Calculated properties

With HSE06 on r2SCAN geometries, we obtain for an In atom (neighbours O at 2.07, 2.08, 2.15 and 2.26 Å; nearest metal Ga at 2.93 Å; 2.93 Å from the defect) at an O vacancy holding one H (charge 0; as H on metal; the missing O was bonded to 4 In; nearest metals In at 2.1 Å, In at 2.1 Å, In at 2.1 Å, In at 2.6 Å and In at 2.9 Å) in amorphous In-Ga-Zn oxide (In:Ga:Zn = 3:2:1) (remark: not checked against measurements; a learned potential made the glass; it may ionize in a larger cell; this method's Ga and In couplings were 30 to 70% too small in two measured radicals; the isotropic part lacks core polarization; this form is never the stable one in HSE06) an isotropic ¹¹⁵In hyperfine coupling of 1990 MHz, a principal ¹¹⁵In hyperfine value (smallest in size) of 1906 MHz, a principal ¹¹⁵In hyperfine value (middle in size) of 1910 MHz and a principal ¹¹⁵In hyperfine value (largest in size) of 2155 MHz.
Calculations on hydrogen interstitial (H_i) in amorphous In-Sn oxide with In:Sn = 9:1 (model 6 (153 atoms/cell), Fermi level at EC, reservoir ½H2) with HISS (remark: a learned potential made the glass; the activation energy is too high, to judge by measurements on In-Ga-Zn oxides) yield a lowest formation energy plus long-range migration barrier (charge +1) of 0.03 eV.
With PBEsol on HSE06 geometries, we obtain for a pair made of magnesium on the boron site and carbon on the nitrogen site in boron nitride (space group F-43m, No. 216) (S = 1/2 center, net charge -1, symmetry ~C3v) a net spin on all the B atoms of 0.06 electrons, a net spin on all the C atoms of 0.58 electrons, a net spin on all the Mg atoms of 0.09 electrons and a net spin on all the N atoms of 0.28 electrons.
Calculations on a pair made of the hydrogen interstitial and the fluorine interstitial in gallium(III) nitride (overall spin moment 0 μB when the defect charge is +2, 1 μB when it is +1) with DFT (r2SCAN) (remark: the same atoms are lower as another defect; it has rearranged away from the named sites; this method missed its lab check) yield a transition level above valence band (+2/+1) of 0.72 eV and a transition level below conduction band (+2/+1) of 1.64 eV.
Calculations on one adsorbed Ta atom on an Rh(110) substrate with transition-state theory on RPBE with PBEsol's prefactor (remark: the same calculation in r2SCAN+rVV10 missed its lab check on barriers; the adatom is metastable, as it's lower once it enters or rearranges the surface; the prefactor is assumed, and may be tenfold off) yield a rate per path of exchange with a surface atom (25 °C) of 1.3e+07 s⁻¹, a rate per path of exchange with a surface atom (100 °C) of 1.4e+08 s⁻¹, a rate per path of exchange with a surface atom (250 °C) of 2e+09 s⁻¹ and a rate per path of exchange with a surface atom (400 °C) of 8.8e+09 s⁻¹.
With HSE06 on r2SCAN+rVV10 geometries, we obtain for HfO2 in the orthorhombic Pbcn structure with 3.12% Sc and 3.12% P substitution on the cation sublattice (fully relaxed Hf30ScPO64 supercell, one special quasi-random structure) (remark: not checked against measurements) a highest filled level relative to the polar Pca21 phase's (aligned at the anions) of -0.35 eV and a lowest empty level relative to the polar Pca21 phase's (aligned at the anions) of -0.02 eV.
Calculations on gaseous SnF(NH2) (name: amidofluorotin) with G0W0@ωB97X-D3(BJ)//ωB97X-D3(BJ) (remark: not checked against measurements) yield a binding energy of occupied level 2 (counted from the highest, with levels of like energy grouped) of 10.1 eV, a binding energy of occupied level 3 (counted from the highest, with levels of like energy grouped) of 13.3 eV, a binding energy of occupied level 4 (counted from the highest, with levels of like energy grouped) of 13.9 eV, a binding energy of occupied level 5 (counted from the highest, with levels of like energy grouped) of 16.5 eV, a binding energy of occupied level 6 (counted from the highest, with levels of like energy grouped) of 26.2 eV and a binding energy of occupied level 7 (counted from the highest, with levels of like energy grouped) of 34.3 eV.
Calculations on a bilayer of α-In2Se3-type Al2Se3 (fourfold side down) sliding from AbBcA BaAcB to AbBcA CbBaC stacking (site letters run upward through the stack, cations lowercase and anions uppercase) with r2SCAN+rVV10 (remark: not checked against measurements) yield a magnitude of the electrostatic potential step across a lone α-In2Se3-type Al2Se3 layer on this lattice of 1.949 V.
With rev-vdW-DF2, we obtain for SiH2I adsorbed on Ru/Si-terminated CsCl-type RuSi(110) precovered with 3.1 PF3 per nm² (supercell area of 0.97 nm²) a net Bader charge on the adsorbate of 0.17 e, a work function change on adsorption of -0.18 eV and a highest harmonic wavenumber of the adsorbate of 2128 cm-1.
With LAK ΔSCF on r2SCAN geometries, we obtain for the O atom (of those within 4 Å) whose 1s level changes most at an O vacancy holding one H (charge -1; with two electrons trapped on metals) in amorphous phase of In-Ga-Zn-O with 1:1:2 cation stoichiometry (remark: not checked against measurements; a learned potential made the glass; most sites may ionize in a larger cell; some sites include a lasting rearrangement of the glass; most sites are probably less stable than at charge +1) a scatter (1σ) of the core-level O 1s binding-energy shift (over 29 sites) of 0.61 eV.
With r2SCAN ΔSCF, we obtain for a Ga atom (with a share of the trapped electrons; neighbours O at 1.88, 1.90 and 1.94 Å; nearest metal Ga at 2.37 Å; 1.02 Å from the defect) at an O vacancy with one H 3.0 Å away (charge -1; as H on metal; the missing O was bonded to 3 Ga; the metals nearest to the vacant site are Ga at 1.0 Å, Ga at 1.8 Å, Ga at 2.5 Å, Ga at 3.0 Å and Ga at 3.2 Å) in Ga2O3 in the amorphous state (remark: not checked against measurements; a learned potential made the glass; metals trap two of the electrons; includes a lasting rearrangement of the glass; without the cell's charged background, about 0.2 eV higher per unit of positive charge) a core-level Ga 2p binding-energy shift (relative to its element's mean in the defect-free film) of -0.48 eV.
With hybrid DFT (HSE06), we obtain for a pair made of a carbon interstitial and substitutional germanium in carbon (space group Fd-3m, No. 227) (most stable geometry for each charge state) a lowest principal value of the elastic dipole (positive if it expands the crystal) (charge +1, Fermi level at the valence band top) of 42.1 eV, a middle principal value of the elastic dipole (positive if it expands the crystal) (charge +1, Fermi level at the valence band top) of 53.8 eV and a highest principal value of the elastic dipole (positive if it expands the crystal) (charge +1, Fermi level at the valence band top) of 88.6 eV.
Calculations on the reaction In-O + NH3 → In-NH2 + H-O of one molecule with one In-O bond in amorphous InGaZnO4 (at one 2.12 Å bond picked for a low transition state, with the attacked In bonded to 6 O, and the leaving O to 1 Zn and 2 In at angles of 116° and 138° to the bond) with PBE0-D3(BJ) on r2SCAN+rVV10 geometries (remark: barely checked against measurements; a learned potential made the glass; other bonds change too; probably about 0.2 eV too low, to judge by coupled cluster on molecules; the search is unsure in glasses with a metal) yield a transition-state energy (relative to the free gas and the empty glass) of 0.61 eV.
Calculations on a pair made of the fluorine interstitial and hafnium on the indium site in cubic indium sesquioxide (charge +1, spin 1/2, on the In site with 6 O at a mean 2.19 Å, about C1 symmetry, nucleus: F with 1 Hf at 2.07 Å, 1 In at 2.17 Å and 1 O at 2.23 Å, part of the defect, 2.23 Å from the atom with the most spin) with hybrid DFT (HSE06) (remark: a lower, rearranged state exists) yield a net spin on the atom (in its Voronoi cell) of 0.069 electrons, a net s spin on the atom (in its PAW sphere) of 0.002 electrons and a net p spin on the atom (in its PAW sphere) of 0.067 electrons.
Calculations on an O atom (bonded to 3 In and 1 Ga; 2.56 Å from the defect) at interstitial H (charge -1; as a hydroxyl; nearest metals In at 2.6 Å, Zn at 2.8 Å, In at 2.8 Å, In at 2.9 Å and In at 3.0 Å) in amorphous In-Ga-Zn oxide (In:Ga:Zn = 3:1:1) with LAK on r2SCAN geometries (remark: such values missed their lab check; a learned potential made the glass; it may ionize in a larger cell; metals trap two of the electrons, and in HSE06 such forms are almost never as stable as charge +1; includes a lasting rearrangement of the glass; the sign means little, as η is near 1) yield a quadrupole coupling C_Q of ¹⁷O of -1.37 MHz.
Calculations on the gas-phase dissociative ionization e⁻ + NbF5(OMe2) → NbF4(OMe2)⁺ + F + 2 e⁻ with ωB97M-V//ωB97X-D3(BJ) (remark: not checked against measurements) yield a thermochemical threshold energy at 0 K of 12.41 eV.
With r2SCAN+rVV10, we obtain for the etch step (*O)3Si(OSi(CH3)3) + HF(g) + HF(g) → (*O)2SiF(OSi(CH3)3) + *OH + HF(g) (HF breaking the Si-O back bond, with a second HF as the proton's relay) on a-SiO2 slab with a trimethylsilyloxy surface density of 2.1/nm² and a surface OH density of 2.1/nm² (surface Si with pre-reaction bonds to O of 1.60, 1.60, 1.66 and 1.66 Å, of which the 1.66 Å one breaks, lateral cell area 1.45 nm²) (remark: not checked against measurements; a better way to the gas may need less; one patch of a glass that a learned potential made; one site of one small amorphous model; the reference surface relaxed to a lower form) a desorption energy of the gaseous product of 0.57 eV.
Calculations on an O atom (bonded to 2 In and 1 Zn at 1.94 to 2.13 Å) in indium zinc oxide (amorphous, 1 In per 1 Zn) (melt-quench model no. 7, without defects) with HSE06 on r2SCAN geometries (remark: such values missed their lab check; a learned potential made the glass; the sign means little, as η is near 1) yield a quadrupole coupling C_Q of ¹⁷O of 3.34 MHz.
With hybrid DFT (HSE06), we obtain for a pair made of the fluorine interstitial and magnesium on the silicon site in 4H-silicon carbide (space group P63mc, No. 186) (Si(h) site, total magnetization 0 μ_B (q = -1) and 1 μ_B (q = -2), metastable structure at q = -1) (remark: a lower electronic state was found; one charge is never the lowest (negative U); such energies were too low in their lab check) a vertical photoionization energy (electron release from charge -2) of 2.62 eV and a vertical emission energy if radiative (hole capture at charge -2) of 0.52 eV.
Calculations on a C atom (in CH3AlCl; bonded to 3 H and Al) of reacted AlMe2Cl (split into CH3AlBrCl (with Br from the slab, with no bond to the surface) and CH3 (on Si)) on Si(100)-(2×1):Br with Br–Si–Si–Br dimers (areal coverage of 0.85 per square nanometer) with r2SCAN+rVV10 (remark: other products may be lower) yield a bond length C-H of 1.09 Å, a bond length C-Al of 1.93 Å and a height above the adsorbate-free surface's top heavy atom of 2.7 Å.
Calculations on a free-standing brookite TiO2(111) slab with 4 cation layers (indexed with a = 9.2 Å, b = 5.4 Å, c = 5.1 Å, coverage of 4 H2O per 74 Å² on each surface) with r2SCAN+rVV10 (remark: not checked against measurements; sensitive to the arrangement of H; the k-mesh can miss a band edge) yield an ionisation energy (mean of both faces) of 6.75 eV, an electron affinity (mean of both faces) of 3.86 eV and a calculated band gap (counting any surface states) of 2.9 eV.
With DFT (r2SCAN), we obtain for strontium on the aluminum site in AlGa3P4 (space group P-43m, No. 215) (alloy with an ordered atomic arrangement) a Bader charge of the Sr atom (defect charge 0) of 1.40 e and a Bader charge of the Sr atom (defect charge -1) of 1.39 e.
Calculations on the aqueous cleavage of the In-N bond of In(OH)2(H2O)-NHIn(OH)2(H2O) (a cluster model of InN) by H3PO4 (3 further explicit waters, etchant at 1 mol/L, a path on which the metal first binds the new group) with r2SCAN-D4/SMD//B3LYP-D4 (remark: this method missed its lab check; includes the metal's uptake of water; the metal may hold too few waters; forms with a further bridge, which can be much lower, were left out) yield a Gibbs energy of the first transition state relative to the separated reactants (In-O forms, 25 °C) of -84.8 kJ/mol, a Gibbs energy of the intermediate relative to the separated reactants (with the bond whole and a new group other than water on the metal, 25 °C) of -123.3 kJ/mol, a Gibbs energy of the second transition state relative to the separated reactants (In-N breaks and H transfer, 25 °C) of -49.5 kJ/mol and a Gibbs energy of the product complex relative to the separated reactants (25 °C) of -139.9 kJ/mol.
With DFT (r2SCAN), we obtain for a pair made of a missing sulfur atom and nitrogen on the sulfur site in 2H-molybdenum(IV) sulfide (2H polytype, at the measured lattice, charge 0, Cs but nearly C3v symmetry, local vibrational mode: the highest of 3) a harmonic wavenumber of 691 cm-1 and a harmonic wavenumber (¹⁵N in place of ¹⁴N at the defect's N) of 670 cm-1.